Simulation summary

[ωB97M-V//PBE0-D3(BJ)] gas-phase reaction In(OiPr)3 → In(OH)(OiPr)2 + propene (remark: not checked against measurements): molar enthalpy of reaction, Δ_rH_m, at 298 K = 63.5 kJ mol⁻¹, reaction Gibbs energy, ΔrG, at T = 298 K and p = 1 bar = 4 kJ mol⁻¹, reaction Gibbs energy, ΔrG, at T = 500 K and p = 1 bar = -38 kJ mol⁻¹, reaction Gibbs energy, ΔrG, at T = 700 K and p = 1 bar = -81 kJ mol⁻¹
[ωB97M(2)//PBE0-D3(BJ)] gas-phase reaction Hf(NEt2)(OMe)3 → Hf(NHEt)(OMe)3 + C2H4 (remark: not checked against measurements): molar enthalpy of reaction, Δ_rH_m, at 298 K = 80.4 kJ mol⁻¹
[RPBE//PBE0-D3(BJ)] gas-phase reaction Al(CH3CH(CH2)CH3)2(N(CH3)2) → Al(CH3CH(CH2)CH3)2 + N(CH3)2 (remark: not checked against measurements): 298 K enthalpy of reaction = 328.3 kJ mol⁻¹
[ωB97M-V//PBE0-D3(BJ)] the gas-phase reaction RuCl3 + NH3 → RuCl2(NH2) + HCl (remark: not checked against measurements; a ground state's spin is unsure): molar enthalpy of reaction, Δ_rH_m, at 298 K = 25.6 kJ mol⁻¹, reaction Gibbs energy, ΔrG, at T = 298 K and p = 1 bar = 31 kJ mol⁻¹, reaction Gibbs energy, ΔrG, at T = 500 K and p = 1 bar = 33 kJ mol⁻¹, reaction Gibbs energy, ΔrG, at T = 700 K and p = 1 bar = 35 kJ mol⁻¹
[ωB97M-V//ωB97X-D3(BJ)] gas-phase CH₄ activation by RhCl(PF₃)₂ through oxidative addition to yield RhH(CH₃)Cl(PF₃)₂ (remark: this method missed its lab check on transition metals' reaction enthalpies): H(products) − H(reactants) at 298 K = 41.2 kJ mol⁻¹, ΔG_rxn (100 °C, 1 bar) = 91.6 kJ mol⁻¹, ΔG_rxn (200 °C, 1 bar) = 105.0 kJ mol⁻¹, ΔG_rxn (300 °C, 1 bar) = 118.1 kJ mol⁻¹, ΔG_rxn (400 °C, 1 bar) = 130.9 kJ mol⁻¹
[PBE0-D3(BJ)] gas-phase reaction Sc(MeCp)3 + H2O → Sc(MeCp)2(OH) + MeCpH (remark: not checked against measurements): molar enthalpy of reaction, Δ_rH_m, at 298 K = -38.5 kJ mol⁻¹, entropy of reaction at 298 K and 1 bar = 53 J/(mol K)
[PBE0-D3(BJ)] gas-phase reaction Mg(Me-amd)2 + H2O → Mg(OH)(Me-amd) + HMe-amd, Me-amd: N,N'-dimethylacetamidinato (remark: not checked against measurements): molar enthalpy of reaction, Δ_rH_m, at 298 K = 53.1 kJ mol⁻¹, entropy of reaction at 298 K and 1 bar = 46 J/(mol K)
[r2SCAN-D4//ωB97X-D3(BJ)] gas-phase reaction Hf(CH3O)3Cp + SiH(NH2)3 → HfH(CH3O)2Cp + Si(NH2)3(OCH3), second reactant: a molecular model of a hydride on nitride; surface modeled: silicon nitride (remark: not checked against measurements): H(products) − H(reactants) at 298 K = 34.2 kJ mol⁻¹
[RPBE//PBE0-D3(BJ)] the gas-phase reaction cyclo[C(CH3)(SiH3)CHCHCHCH] → cyclo[C(CH2)CHCHCHCH] + SiH4 (remark: not checked against measurements): 298 K enthalpy of reaction = 73.8 kJ mol⁻¹
[r2SCAN-D4//PBE0-D3(BJ)] gas-phase reaction Zn(OMe)2 + H2S → Zn(OMe)(SH) + MeOH (remark: not checked against measurements): molar enthalpy of reaction, Δ_rH_m, at 298 K = -61.8 kJ mol⁻¹
[r2SCAN-D4//PBE0-D3(BJ)] gas-phase reaction SiMe2(OMe)2 + HF → SiMeF(OMe)2 + CH4: molar enthalpy of reaction, Δ_rH_m, at 298 K = -161.9 kJ mol⁻¹
[r2SCAN-D4//PBE0-D3(BJ)] the gas-phase reaction Pt(MeCp)(CH3)3 → Pt(MeCp)(CH3) + C2H6 (remark: not checked against measurements; a ground state's spin is unsure): 298 K enthalpy of reaction = 97.9 kJ mol⁻¹
[ωB97M(2)//PBE0-D3(BJ)] gas-phase reaction ZrCl3(NHEt) → ZrCl3(NH2) + C2H4 (remark: not checked against measurements): molar enthalpy of reaction, Δ_rH_m, at 298 K = 79.0 kJ mol⁻¹
[r2SCAN-D4//ωB97X-D3(BJ)] oxygen-transfer redox reaction RhCl(CO)(g) + N₂O(g) → RhOCl(CO)(g) + N₂(g) (remark: the same calculation in ωB97M-V missed its lab check on transition metals' reaction enthalpies): H(products) − H(reactants) at 298 K = -142.3 kJ mol⁻¹
[PW6B95-D3(BJ)//ωB97X-D3(BJ)] gas-phase reaction CoCp(CO)2 + Si(NH2)4 → Co(NHSi(NH2)3)(CO)2 + CpH, second reactant: a molecular model of an amino group; surface modeled: silicon nitride (remark: not checked against measurements; the new group bends back onto the metal, which a surface may not allow; a ground state's spin is unsure): H(products) − H(reactants) at 298 K = 110.3 kJ mol⁻¹
[ωB97M-V//ωB97X-D3(BJ)] the gas-phase reaction Si(CH3)2(N(CH3)2)2 + Si(OH)(CH3)(OSiH3)2 → Si(CH3)(OSiH3)2(OSi(CH3)2(N(CH3)2)) + HN(CH3)2, second reactant: a molecular model of a silanol beside a methyl; surface modeled: a low-k organosilicate (remark: not checked against measurements): H(products) − H(reactants) at 298 K = -82.4 kJ mol⁻¹, ΔG_rxn (100 °C, 1 bar) = -64.6 kJ mol⁻¹, ΔG_rxn (200 °C, 1 bar) = -60.6 kJ mol⁻¹, ΔG_rxn (300 °C, 1 bar) = -56.6 kJ mol⁻¹, ΔG_rxn (400 °C, 1 bar) = -52.7 kJ mol⁻¹
[ωB97M-V//PBE0-D3(BJ)] gas-phase reaction SiEt4 + HF → SiEt3F + C2H6: molar enthalpy of reaction, Δ_rH_m, at 298 K = -151.5 kJ mol⁻¹, reaction Gibbs energy, ΔrG, at T = 298 K and p = 1 bar = -158 kJ mol⁻¹, reaction Gibbs energy, ΔrG, at T = 500 K and p = 1 bar = -163 kJ mol⁻¹, reaction Gibbs energy, ΔrG, at T = 700 K and p = 1 bar = -168 kJ mol⁻¹
[ωB97M-V//ωB97X-D3(BJ)] the gas-phase reaction WF6 + Si(OOH)(OSiH3)3 → W(OOSi(OSiH3)3)F5 + HF, second reactant: a molecular model of a hydroperoxide; surface modeled: silica (remark: not checked against measurements): H(products) − H(reactants) at 298 K = 30.7 kJ mol⁻¹, ΔG_rxn (100 °C, 1 bar) = 41.8 kJ mol⁻¹, ΔG_rxn (200 °C, 1 bar) = 45.9 kJ mol⁻¹, ΔG_rxn (300 °C, 1 bar) = 50.0 kJ mol⁻¹, ΔG_rxn (400 °C, 1 bar) = 54.2 kJ mol⁻¹
[r2SCAN-D4//ωB97X-D3(BJ)] Rh(acac)(cod) + SiH₄ → RhH(SiH₃)(acac)(cod) (oxidative addition, gas phase), acac: acetylacetonate, cod: 1,5-cyclooctadiene (remark: the same calculation in ωB97M-V missed its lab check on transition metals' reaction enthalpies; a species has a lower, rearranged form): H(products) − H(reactants) at 298 K = 2.9 kJ mol⁻¹
[r2SCAN-D4//ωB97X-D3(BJ)] gas-phase reaction Si(OCH3)3(CH2CH2CH3) + HOSiH2OSiH2OH → Si(OCH3)2(CH2CH2CH3)(OSiH2OSiH2OH) + CH3OH, second reactant: a molecular model of a pair of neighbouring silanols; surface modeled: silica (remark: not checked against measurements): H(products) − H(reactants) at 298 K = -44.8 kJ mol⁻¹
[ωB97M-V//ωB97X-D3(BJ)] gas-phase reaction CH3CH2SH + SiH(OSiH3)3 → H2 + Si(OSiH3)3(SCH2CH3), second reactant: a molecular model of a hydride; surface modeled: silica (remark: not checked against measurements): H(products) − H(reactants) at 298 K = -53.6 kJ mol⁻¹, ΔG_rxn (100 °C, 1 bar) = -30.4 kJ mol⁻¹, ΔG_rxn (200 °C, 1 bar) = -23.7 kJ mol⁻¹, ΔG_rxn (300 °C, 1 bar) = -17.2 kJ mol⁻¹, ΔG_rxn (400 °C, 1 bar) = -10.8 kJ mol⁻¹
[RPBE//PBE0-D3(BJ)] the gas-phase reaction Ru(chd)(CO)3 → Ru(CO)3 + chd, chd: 1,3-cyclohexadiene (remark: not checked against measurements): 298 K enthalpy of reaction = 190.9 kJ mol⁻¹
[rev-vdW-DF2//PBE0-D3(BJ)] gas-phase reaction AlH2(MeCp) → AlH2 + MeCp (remark: not checked against measurements): 298 K enthalpy of reaction = 311.1 kJ mol⁻¹
[RPBE//PBE0-D3(BJ)] gas-phase reaction HfCp2Cl2 → HfCp2Cl + Cl (remark: not checked against measurements): 298 K enthalpy of reaction = 403.7 kJ mol⁻¹
[CCSD(T)//PBE0-D3(BJ)] the gas-phase reaction Ir(acac)(cod) + H2 → IrH(cod) + Hacac, acac: acetylacetonato, cod: 1,5-cyclooctadiene (remark: not checked against measurements): molar enthalpy of reaction, Δ_rH_m, at 298 K = 198.2 kJ mol⁻¹
[ωB97M-V//PBE0-D3(BJ)] gas-phase reaction Zr(N(CH3)2)4 → Zr(CH3NCH2)(N(CH3)2)2 + HN(CH3)2 (remark: not checked against measurements): 298 K enthalpy of reaction = 227.6 kJ mol⁻¹
[PBE0-D3(BJ)//ωB97X-D3(BJ)] gas-phase abstraction Cu(acac)2 + H → Cu(CH3C(O)CHC(CH2)O)(acac) + H2, acac: acetylacetonate (remark: the same calculation in ωB97M-V missed its lab check on transition metals' reaction enthalpies): H(products) − H(reactants) at 298 K = -34.9 kJ mol⁻¹
[PW6B95-D3(BJ)//ωB97X-D3(BJ)] the gas-phase protolysis AlCl3 + HI → AlCl2I + HCl: H(products) − H(reactants) at 298 K = 10.5 kJ mol⁻¹
[CCSD(T)//PBE0-D3(BJ)] gas-phase reaction AlCl2(OMe) → AlHCl2 + HCHO (remark: not checked against measurements): molar enthalpy of reaction, Δ_rH_m, at 298 K = 212.1 kJ mol⁻¹
[CCSD(T)//ωB97X-D3(BJ)] metathesis reaction MoBr₄ + Al(CH₃)₂Cl → MoBr₃Cl + Al(CH₃)₂Br in the gas phase (remark: not checked against measurements): H(products) − H(reactants) at 298 K = 10.9 kJ mol⁻¹
[PBE0-D3(BJ)] gas-phase reaction SiMe2Cl2 + H2O → SiMeCl2(OH) + CH4: molar enthalpy of reaction, Δ_rH_m, at 298 K = -94.4 kJ mol⁻¹, entropy of reaction at 298 K and 1 bar = -5 J/(mol K)
[r2SCAN-D4//PBE0-D3(BJ)] gas-phase reaction In(NEtMe)3 → InH(NEtMe)2 + MeN=CHMe (remark: not checked against measurements): molar enthalpy of reaction, Δ_rH_m, at 298 K = 67.3 kJ mol⁻¹